With HSE06 at r2SCAN's lattice, we obtain for N_P–Te_P in GaP (charge +1, Cs symmetry, local vibrational mode: the 2nd highest of 3) a harmonic frequency calculated in the 64-atom host supercell with one k-point of 493 cm-1.

Calculations on Sc on Ga's site next to Si on Ga's site in wurtzite GaN [P63mc] (charge +1, C1 symmetry, local vibrational mode: the 4th highest of 7, mainly a stretch of N-Si) with r2SCAN (remark: may lie within the host's longitudinal optical band) yield a fractional contribution to the kinetic energy of the mode from one nitrogen atom located 1.79 Å from the defect silicon of 0.48 and a kinetic energy distribution (KED) fraction for the Si atom in the defect of 0.18.